revPBE+D3(BJ) gives a 2D sheet of BiSbTeSe₂ (remark: doubtful: it includes the strain energy of another functional's geometry) an enthalpy of mixing from the two-dimensional end members BiSbTe₃ and BiSbSe₃ of the same structure type of 14.51 meV/atom.